Calculated properties

Compound  System  Theory  Remark  Result
bare W(110) surface  reaction MoCl5 → MoCl4* + Cl* at a full inhibitor layer of 1,2,4-triazole (bound by triazole → C2H3N3*; 2.7 per nm²), 1.48 nm² cell  rev-vdW-DF2//r2SCAN+rVV10  not checked against measurements; the inhibitors move aside, over an unknown barrier  ΔE_rxn (separated reactants → adsorbed products) -3.26 eV
the reaction Ni(tmeda)Cl2* + H* → Ni(tmeda)Cl* + HCl* on Ni(111)  tmeda: tetramethylethylenediamine  optB88-vdW//rev-vdW-DF2  this method puts whole depositions too far uphill  reaction energy with each species adsorbed separately 0.55 eV
C–C scission C2(a) → 2 C(a) on the Pt(111) slab  -  RPBE//rev-vdW-DF2  not checked against measurements  reaction energy with each species adsorbed separately -1.15 eV
bare Mo(110) surface  reaction Mo(CO)6 → Mo(CO)5* + CO* at a full inhibitor layer of pyridine (bound by pyridine → C5H4N* + ½ H2; 4.6 per nm²), less one molecule per cell,, 1.54 nm² cell  r2SCAN+rVV10  not checked against measurements  ΔE_rxn (separated reactants → adsorbed products) -2.37 eV
reaction Ru(tmm)* → Ru* + tmm* on Ru(10-15)  tmm: trimethylenemethane  RPBE//rev-vdW-DF2  this method puts whole depositions too far uphill  reaction energy with each species adsorbed separately 0.02 eV
the reaction NH2* → NH* + H* on Rh(111) precovered with 6.0 NH per nm²  1.01 nm² cell  RPBE//rev-vdW-DF2  not checked against measurements  reaction energy with each species adsorbed separately 0.13 eV
dissociation of adsorbed SiCl2 into adsorbed SiCl and adsorbed Cl on the Si-terminated (021) surface of C49-TiSi2 (indexed with a < c < b)  -  rev-vdW-DF2  not checked against measurements  reaction energy with each species adsorbed separately -0.72 eV
cleavage of hydrogen from surface-bound CH3CH(CH3)NH, with CH3CH(CH3)N and H both staying adsorbed, on NiSi2(111) terminated by silicon  -  rev-vdW-DF2  not checked against measurements  reaction energy with each species adsorbed separately 0.97 eV
hydroxylated (101) surface of α-cristobalite SiO2, 4.9 OH nm⁻², all single silanols  reaction O-Hf(NEtMe)3* → O-Hf(NEtMe)(NMeCHMe)* + HNEtMe (hydrogen transfer between ligands; following O-H* + Hf(NEtMe)4 → O-Hf(NEtMe)3* + HNEtMe; the grafted Hf is bonded to one O and one OH of the surface), 1.63 nm² cell  RPBE//r2SCAN+rVV10  not checked against measurements; other bonds change too  overall reaction energy, products separated 0.91 eV; E_rxn, adsorbed final state, no desorption 0.86 eV; desorption energy of the volatile product 0.05 eV
Si28B6P4O75 glass (a borophosphosilicate with Si, B and P in the atomic proportions 14:3:2)  reaction Si-O + H2 → Si-H + H-O of one molecule with one Si-O bond, at one 1.61 Å bond picked as typical, with the attacked Si bonded to 4 O, and the leaving O to 2 Si at an angle of 137° to the bond  PBE0-D3(BJ) on r2SCAN+rVV10 geometries  the same calculation in r2SCAN+rVV10 missed its lab check on reaction energies; the glass is a bond-switching model  E(product) − E(empty glass) − E(free molecule) 1.32 eV
*SiF3I → *SiF3 + *I on t-WSi2(112) (tetragonal phase, Si-terminated)  -  RPBE//rev-vdW-DF2  not checked against measurements  reaction energy with each species adsorbed separately -1.47 eV
amorphous HfO2 with 6.7 OH per nm²  reaction C5H7O2* + H2O → Hacac + OH* at a full inhibitor layer of acetylacetone (enol) (bound by Hacac + OH* → C5H7O2* + H2O; 3.3 per nm²), 1.19 nm² cell  r2SCAN+rVV10  this method missed its lab check on layers' densities and losses; one patch of a glass that a learned potential made  reaction energy from the separated reactants to the separated products 0.80 eV
TiSi(210) surface reaction SiH2Cl* → SiHCl* + H* (Si-terminated slab, cell edges b < c < a)  -  RPBE//rev-vdW-DF2  not checked against measurements  reaction energy with each species adsorbed separately 0.13 eV
the reaction star-C4* → CCC* + C* on Al/Ni-terminated NiAl(110)  star-C4: three bare carbon atoms around a fourth  rev-vdW-DF2  not checked against measurements  reaction energy with each species adsorbed separately -1.21 eV
a-Al2O3 with an OH site density of 7.2 sites/nm²  reaction O-H* + MoO2Cl2 → O-MoO2Cl* + HCl at a full inhibitor layer of aniline (bound by aniline + OH* → C6H6N* + H2O; 4.5 per nm²), less one molecule per cell,, 1.11 nm² cell  r2SCAN+rVV10  not checked against measurements; a structure isn't fully relaxed; one patch of a glass that a learned potential made; the slab has a lower form  reaction energy from the separated reactants to the separated products 0.13 eV
a-TiO2 with an OH site density of 4.1 sites/nm²  reaction MoO2(acac)2 → MoO2(acac)* + acac* (MoO2(acac)2 = bis(acetylacetonato)dioxomolybdenum), 1.46 nm² cell  ωB97M-V//r2SCAN+rVV10  not checked against measurements; one patch of a glass that a learned potential made  ΔE_rxn (separated reactants → adsorbed products) -2.11 eV
OH-terminated a-WO3 (4.1 OH/nm²) as a model for tungsten native oxide  reaction Mo(CO)6 → Mo(CO)5* + CO, 1.46 nm² cell  rev-vdW-DF2//r2SCAN+rVV10  not checked against measurements; one patch of a glass that a learned potential made  ΔE_rxn (separated reactants → adsorbed products) 0.39 eV; reaction energy from the separated reactants to the separated products 0.61 eV; ΔE_des (gaseous product) 0.22 eV
the reaction MoH2(Cp)* → MoH(Cp)* + H* on Si-terminated tetragonal MoSi2(112)  -  RPBE//rev-vdW-DF2  this method puts whole depositions too far uphill  reaction energy with each species adsorbed separately -1.01 eV
clean (100) surface of TiN  reaction SiMe2(nBu)(NMe2) → C8H20NSi* + H* (by C-H scission, on the surface's metal atoms; SiMe2(nBu)(NMe2) = butyl(dimethylamino)dimethylsilane), 1.16 nm² cell  optB88-vdW//r2SCAN+rVV10  not checked against measurements  ΔE_rxn (separated reactants → adsorbed products) -1.20 eV
the reaction Al(C2H5)2(Cp)* → Al(C2H5)2* + (Cp)* on Al-terminated Al3Ta(110)  -  optB88-vdW//rev-vdW-DF2  this method puts whole depositions too far uphill  reaction energy with each species adsorbed separately -0.62 eV
CHC(C)OH* → CHC(C)O* + H* on Cu(111)  -  rev-vdW-DF2  not checked against measurements  reaction energy with each species adsorbed separately 0.75 eV
Si(100)-(2×1):F with one F per dimer atom  etch step (*Si)SnF3 + F2(g) → *SiF + SnF4(g) (F2 breaking the last Sn-Si back bond; once the site has reacted with 2 F2; Sn in place of the reacting Si atom), 1.18 nm² cell  rev-vdW-DF2//r2SCAN+rVV10  not checked against measurements; may include the relief of strain in an etched pit  reaction energy from separated reactants to separated products -5.29 eV
reaction ScCp2Cl* + H* → ScCpCl* + CpH* on Al/Sc-terminated Al3Sc(111)  -  RPBE//rev-vdW-DF2  this method puts whole depositions too far uphill  reaction energy with each species adsorbed separately 0.28 eV
Ge(110) surface with its remaining dangling bonds terminated by H  reaction GeH2(g) → GeH2* (addition to dangling bonds; the Ge atom bridges the two sites) at two bonded surface atoms (bare Ge and bare Ge), 1.36 nm² cell  HSE06-D3(BJ)//r2SCAN+rVV10 with a CCSD(T) cluster correction  not checked against measurements  reaction energy with the separated reactants as the zero of energy, to the product -2.16 eV
reaction Si2H6* → 2 SiH3* on Si-terminated CoSi2(111) precovered with 3.6 CO per nm²  1.12 nm² cell  RPBE//rev-vdW-DF2  not checked against measurements  reaction energy with each species adsorbed separately -0.43 eV
CH3NH2* → CH2NH2* + H* on Co/Si-terminated CoSi(100)  -  RPBE//rev-vdW-DF2  not checked against measurements  reaction energy with each species adsorbed separately 0.55 eV
SiF3N(CH3)2* → SiF2N(CH3)2* + F* on Ni/Si-terminated NiSi(111)  -  RPBE//rev-vdW-DF2  not checked against measurements  reaction energy with each species adsorbed separately -1.25 eV
formation of Rh(CO)2* and SiH3Cl* from RhCl(CO)2* and SiH3* on the Si-terminated (011) facet of MnP-type RhSi (b < a < c setting)  -  r2SCAN+rVV10//rev-vdW-DF2  this method puts whole depositions too far uphill  reaction energy with each species adsorbed separately 0.59 eV
the reaction PFO* → PF* + O* on Ir(111)  -  RPBE//rev-vdW-DF2  not checked against measurements  reaction energy with each species adsorbed separately 0.45 eV
InGaZnO4 (amorphous, OH coverage 6.9 nm⁻²)  reaction O-H* + BCl3 → O-BCl2* + HCl (first ligand exchange), 1.16 nm² cell  r2SCAN+rVV10  not checked against measurements; one patch of a glass that a learned potential made; other bonds change too  reaction energy from separated reactants to separated products -1.02 eV
CH3O* → CH3* + O* step on the Al-terminated γ-TiAl(110) slab  -  RPBE//rev-vdW-DF2  not checked against measurements  reaction energy with each species adsorbed separately -1.15 eV
β-Si3N4(0001) with 6.0 OH and 6.0 NH per nm²  reaction N-H* + MoOF4 → N-MoOF3* + HF, 1.50 nm² cell  r2SCAN+rVV10  not checked against measurements; the gaseous product is hardly bound there; the slab has a lower form  ΔE_rxn (separated reactants → adsorbed products) 0.76 eV